Simulation summary

amorphous form of In$_{2}$O$_{3}$, In atom (bonded to 6 O; 3.64 Å from the defect) at an O vacancy holding two H (charge +2; as one H on metal and a hydroxyl; the missing O was bonded to 3 In; nearest metals In at 2.2 Å, In at 2.3 Å, In at 2.4 Å, In at 3.2 Å and In at 3.2 Å)
functional: HSE06 on r2SCAN geometries
remark: such values missed their lab check, which had only other elements; a learned potential made the glass
QCC C_Q for In-115: -216 MHz

amorphous In-Ga-Zn oxide (In:Ga:Zn = 5:1:6), In atom (bonded to 5 O at 2.09 to 2.27 Å), defect-free, quenched sample 7
functional: r2SCAN with semicore states
remark: such values missed their lab check, which had only other elements; a learned potential made the glass
QCC C_Q for In-115: -185 MHz

amorphous oxide of In and Zn in the atomic ratio 2:1, In atom (with a share of the trapped electrons; neighbours O at 2.10, 2.15 and 2.28 Å; H at 1.95 Å; nearest metal In at 2.89 Å; 1.83 Å from the defect) at an O vacancy with one H 3.3 Å away (charge -1; as H on metal; the missing O was bonded to 3 In and 1 Zn; the metals nearest to the vacant site are In at 1.8 Å, In at 1.9 Å, In at 2.0 Å, In at 3.4 Å and In at 3.5 Å)
functional: r²SCAN
remark: such values missed their lab check, which had only other elements; a learned potential made the glass; metals trap two of the electrons, and in HSE06 such forms are almost never as stable as charge +1
QCC C_Q for In-115: -156 MHz
asymmetry parameter of the nuclear quadrupole interaction: 0.81

amorphous In-Ga-Zn-O (In:Ga:Zn = 3:2:1), In atom (bonded to 6 O; 3.51 Å from the defect) at an O vacancy holding two H (charge +2; as one H on metal and a hydroxyl; the missing O was bonded to 2 In and 2 Ga; nearest metals Ga at 1.7 Å, In at 2.3 Å, In at 2.4 Å, Ga at 2.6 Å and In at 3.5 Å)
functional: LAK on r2SCAN geometries
remark: such values missed their lab check, which had only other elements; a learned potential made the glass
QCC C_Q for In-115: 158 MHz

amorphous In-Ga-Zn-O (In:Ga:Zn = 2:1:3), In atom (bonded to 6 O at 2.14 to 2.27 Å), defect-free, quenched sample 4
functional: LAK on r2SCAN geometries
remark: such values missed their lab check, which had only other elements; a learned potential made the glass
QCC C_Q for In-115: -102 MHz

amorphous In-Ga-Zn oxide (In:Ga:Zn = 4:2:3), In atom (bonded to 6 O; 3.56 Å from the defect) at an O vacancy holding one H (charge -1; as H on metal; the missing O was bonded to 1 In, 1 Ga and 2 Zn; nearest metals Zn at 1.6 Å, Ga at 1.7 Å, Zn at 2.0 Å, In at 2.6 Å and Zn at 3.2 Å)
functional: HSE06 on r2SCAN geometries
remark: such values missed their lab check, which had only other elements; a learned potential made the glass; it may ionize in a larger cell; metals trap two of the electrons, and in HSE06 such forms are almost never as stable as charge +1
QCC C_Q for In-115: -142 MHz

amorphous In-Zn oxide (In:Zn = 5:1), In atom (bonded to 6 O; 3.77 Å from the defect) (the lower in coupling of 2 such) at an O vacancy holding two H (charge 0; as two H on metals; the missing O was bonded to 2 In and 1 Zn; nearest metals Zn at 2.0 Å, In at 2.2 Å, In at 2.5 Å, Zn at 2.7 Å and In at 3.5 Å)
functional: HSE06 on r2SCAN geometries
remark: such values missed their lab check, which had only other elements; a learned potential made the glass; includes a lasting rearrangement of the glass
QCC C_Q for In-115: -253 MHz

amorphous oxide of In and Ga in the atomic ratio 2:1, In atom (bonded to 6 O; 3.51 Å from the defect) at an O vacancy holding one H (charge +1; as H on metal; the missing O was bonded to 4 In; nearest metals In at 2.0 Å, In at 2.2 Å, In at 2.3 Å, In at 2.6 Å and In at 3.6 Å)
functional: r²SCAN
remark: such values missed their lab check, which had only other elements; a learned potential made the glass
QCC C_Q for In-115: -125 MHz
asymmetry parameter of the nuclear quadrupole interaction: 0.31

amorphous In-Ga-Zn-O (In:Ga:Zn = 2:3:1), In atom (bonded to 6 O; 3.57 Å from the defect) at an O vacancy (charge +2; the missing O was bonded to 1 In and 2 Ga; nearest metals Ga at 1.9 Å, In at 2.0 Å, Ga at 2.2 Å, In at 2.9 Å and Ga at 3.6 Å)
functional: HSE06 on r2SCAN geometries
remark: such values missed their lab check, which had only other elements; a learned potential made the glass; includes a lasting rearrangement of the glass
QCC C_Q for In-115: 46 MHz

amorphous In-Ga-Zn-O (In:Ga:Zn = 4:1:1), In atom (bonded to 5 O; to 6 O without the defect; 2.70 Å from the defect) at an O vacancy holding one H (charge -1; as H on metal; the missing O was bonded to 4 In; nearest metals In at 1.9 Å, In at 1.9 Å, In at 2.2 Å, In at 2.7 Å and In at 3.9 Å)
functional: LAK on r2SCAN geometries
remark: such values missed their lab check, which had only other elements; a learned potential made the glass; it may ionize in a larger cell; metals trap two of the electrons, and in HSE06 such forms are almost never as stable as charge +1
QCC C_Q for In-115: -185 MHz

amorphous In-Ga oxide (In:Ga = 3:1), In atom (bonded to 6 O; 2.77 Å from the defect) at interstitial H (charge +1; as a hydroxyl; nearest metals In at 2.6 Å, In at 2.6 Å, In at 2.6 Å, In at 2.8 Å and In at 3.2 Å)
functional: HSE06 on r2SCAN geometries
remark: such values missed their lab check, which had only other elements; a learned potential made the glass; includes a lasting rearrangement of the glass; the sign means little, as η is near 1
QCC C_Q for In-115: -123 MHz

amorphous In-Ga-Zn oxide (In:Ga:Zn = 10:1:1), In atom (bonded to 5 O; 3.03 Å from the defect) at an O vacancy holding two H (charge 0; as two H on metals; the missing O was bonded to 3 In and 1 Ga; nearest metals Ga at 1.8 Å, In at 2.3 Å, In at 2.4 Å, In at 2.5 Å and In at 3.6 Å)
functional: HSE06 on r2SCAN geometries
remark: such values missed their lab check, which had only other elements; a learned potential made the glass; includes a lasting rearrangement of the glass
QCC C_Q for In-115: 212 MHz

amorphous oxide of In and Zn in the atomic ratio 1:3, In atom (bonded to 4 O; 3.66 Å from the defect) at an O vacancy with one H 2.5 Å away (charge -1; as H on metal; the missing O was bonded to 1 In and 3 Zn; the metals nearest to the vacant site are Zn at 1.5 Å, Zn at 1.7 Å, In at 2.1 Å, Zn at 2.1 Å and Zn at 3.1 Å)
functional: HSE06 on r2SCAN geometries
remark: such values missed their lab check, which had only other elements; a learned potential made the glass; it may ionize in a larger cell; metals trap two of the electrons, and in HSE06 such forms are almost never as stable as charge +1; the sign means little, as η is near 1
QCC C_Q for In-115: -169 MHz

amorphous In-Ga oxide (In:Ga = 1:5), In atom (bonded to 5 O; 3.13 Å from the defect) at interstitial H (charge +1; as a hydroxyl; nearest metals Ga at 2.3 Å, Ga at 2.5 Å, Ga at 2.7 Å, In at 2.9 Å and In at 3.1 Å)
functional: HSE06 on r2SCAN geometries
remark: such values missed their lab check, which had only other elements; a learned potential made the glass
QCC C_Q for In-115: 304 MHz

amorphous oxide of In and Ga in the atomic ratio 1:2, In atom (bonded to 5 O and 1 H; to 6 O without the defect; 1.97 Å from the defect) at interstitial H (charge -1; as H on metal; nearest metals In at 1.9 Å, In at 2.0 Å, Ga at 3.2 Å, Ga at 3.2 Å and In at 3.5 Å)
functional: LAK on r2SCAN geometries
remark: such values missed their lab check, which had only other elements; a learned potential made the glass; usually not the lowest form at this charge; includes a lasting rearrangement of the glass
QCC C_Q for In-115: -130 MHz

amorphous In-Ga-Zn-O (In:Ga:Zn = 3:1:1), In atom (bonded to 6 O; 3.40 Å from the defect) at interstitial H (charge +1; as a hydroxyl; nearest metals Zn at 2.4 Å, In at 2.6 Å, In at 2.7 Å, In at 2.8 Å and In at 3.4 Å)
functional: r²SCAN
remark: such values missed their lab check, which had only other elements; a learned potential made the glass
QCC C_Q for In-115: 247 MHz
asymmetry parameter of the nuclear quadrupole interaction: 0.58

amorphous In-Ga-Zn-O (In:Ga:Zn = 3:1:2), In atom (bonded to 6 O; 3.91 Å from the defect) at an O vacancy (charge +2; the missing O was bonded to 2 In, 1 Ga and 1 Zn; nearest metals In at 2.0 Å, Ga at 2.1 Å, In at 2.6 Å, Zn at 2.8 Å and Zn at 3.2 Å)
functional: LAK on r2SCAN geometries
remark: such values missed their lab check, which had only other elements; a learned potential made the glass; includes a lasting rearrangement of the glass
QCC C_Q for In-115: 119 MHz

amorphous InGaZnO4 of low density (5.24 g/cm³), In atom (neighbours O at 2.00, 2.06, 2.07 and 2.14 Å; nearest metal Zn at 3.34 Å; 2.29 Å from the defect) at an O vacancy (charge +2; the missing O was bonded to 1 In, 1 Ga and 1 Zn; nearest metals Zn at 1.8 Å, In at 2.3 Å, Ga at 2.5 Å, Ga at 3.5 Å and In at 4.0 Å)
functional: HSE06 on r2SCAN geometries
remark: such values missed their lab check, which had only other elements; a learned potential made the glass; includes a lasting rearrangement of the glass; the sign means little, as η is near 1
QCC C_Q for In-115: -282 MHz
asymmetry parameter of the nuclear quadrupole interaction: 0.95

amorphous In-Ga-Zn oxide (In:Ga:Zn = 2:1:1), In atom (bonded to 5 O; to 6 O without the defect; 2.52 Å from the defect) at an O vacancy (charge +2; the missing O was bonded to 3 In and 1 Ga; nearest metals In at 2.2 Å, In at 2.3 Å, Ga at 2.4 Å, In at 2.5 Å and In at 3.3 Å)
functional: HSE06 on r2SCAN geometries
remark: such values missed their lab check, which had only other elements; a learned potential made the glass
QCC C_Q for In-115: -150 MHz

amorphous In-Ga-Zn-O (In:Ga:Zn = 1:3:2), In atom (bonded to 6 O; 2.78 Å from the defect) at an O vacancy (charge +2; the missing O was bonded to 1 In, 2 Ga and 1 Zn; nearest metals In at 2.1 Å, Zn at 2.3 Å, Ga at 2.4 Å, Ga at 2.4 Å and In at 2.8 Å)
functional: HSE06 on r2SCAN geometries
remark: such values missed their lab check, which had only other elements; a learned potential made the glass
QCC C_Q for In-115: 320 MHz

amorphous In-Zn oxide (In:Zn = 1:2), In atom (bonded to 6 O; 2.23 Å from the defect) at an O vacancy with two H 4.3 Å away (charge 0; as two H on metals; the missing O was bonded to 4 In; the metals nearest to the vacant site are In at 2.2 Å, In at 2.7 Å, In at 2.7 Å, In at 2.9 Å and Zn at 3.0 Å)
functional: r²SCAN
remark: such values missed their lab check, which had only other elements; a learned potential made the glass; includes a lasting rearrangement of the glass
QCC C_Q for In-115: -145 MHz
asymmetry parameter of the nuclear quadrupole interaction: 0.76